Computed values

Compound & Space group & System & Method & Remark & Result \\
\hline
amorphous InGaZnO4 (cooled at 270 K/ps) & - & O atom (of a hydroxyl; neighbours In at 2.10 Å (which has 5 O), Zn at 2.14 Å (4 O), Zn at 2.23 Å (4 O); H at 0.975 Å; 0.97 Å from the defect) at interstitial H (charge +1; as a hydroxyl; nearest metals Zn at 2.3 Å, Zn at 2.6 Å, In at 2.7 Å, Ga at 2.7 Å and Zn at 2.7 Å), 1 eV broadening, energy scale calibrated to ZnO's measured peak & r2SCAN with a full core hole & not checked against measurements; a learned potential made the glass & O K-edge XAS cross section at the maximum of the sole peak 1.09 Mb \\
SiC (polytype 4H, P63mc) with 3.8×10²⁰ cm⁻³ of N impurities at 0.781% occupancy of the Si sublattice & - & periodic array of neutral dopants, site beside 4 C (quasi-cubic), at the undoped r2SCAN lattice, site symmetry m, no spin-orbit coupling & TASK on r2SCAN geometries & not checked against measurements & theoretical host bandgap before doping 2.955 eV \\
gaseous SiHI2OOH & - & - & ωB97X-D3(BJ) & - & molecular dipole moment 1.08 D \\
GaP & F-43m & recoiling Ga atom, bonded to 4 P, 144-atom cell at 0 K, kicked along [-1 1 0.2], 43° from pointing at a bonded neighbour, on a line that passes 0.5 Å from the Ga atom 3.8 Å ahead & r2SCAN molecular dynamics & not checked against measurements & stored defect energy after relaxation (13.1 eV PKA) 6.43 eV; stored defect energy after relaxation (14.3 eV PKA) 6.43 eV \\
gas-phase dissociative ionization e⁻ + PdCl2(cod) → PdCl2⁺ + cod + 2 e⁻ & - & cod: 1,5-cyclooctadiene & B2GP-PLYP-D3(BJ)//ωB97X-D3(BJ) & not checked against measurements & thermochemical threshold at 0 K 13.80 eV \\
non-crystalline GeSe$_{2}$ & - & reaction Ge-Se + HBr → Ge-Br + H-Se of one molecule with one Ge-Se bond, lowest found in a search over such bonds & r2SCAN on r2SCAN+rVV10 geometries & the same calculation in r2SCAN+rVV10 missed its lab check on reaction energies; a learned potential made the glass & reaction energy ΔE referenced to the isolated molecule and the bare glass, negative if favorable 0.08 eV \\
wurtzite AlN & P63mc & Li on Al's site next to Zn on Al's site, in its lowest form at each charge & DD-r2SCAN & not checked against measurements & ΔV$_{rel}$ (q = -1, E$_{F}$ = E$_{V}$) 8.1 Å^3; trace of the relaxation volume tensor for q = -1, E$_{F}$ at the CBM 1.1 Å^3; strain derivative of the defect formation energy, dE_f/dε, for biaxial tension in the (001) plane, q = -1, E$_{F}$ at the VBM -308 meV/%; strain sensitivity of the defect formation energy under [100] uniaxial tensile stress, signed minimum over orientations (q = -1, Fermi level at VBM) -130 meV/%; upper limit over orientations of the formation energy vs. tensile strain slope, uniaxial stress along [100], charge -1, Fermi energy at the valence band edge -99 meV/% \\
4H-silicon carbide & P6$_{3}$mc & C self-interstitial paired with vanadium replacing Si, in its lowest form at each charge & HSE06 & the spin is unsure; not checked against measurements & ΔV$_{rel}$ (q = +1, E$_{F}$ = E$_{V}$) 12.4 Å^3; trace of the relaxation volume tensor for q = +1, E$_{F}$ at the CBM 12.7 Å^3; strain derivative of the defect formation energy, dE_f/dε, for biaxial tension in the (001) plane, q = +1, E$_{F}$ at the VBM -304 meV/%; formation energy change per unit tensile strain under [100] uniaxial stress, q = +1, E$_{F}$ at the valence band maximum -120 meV/% \\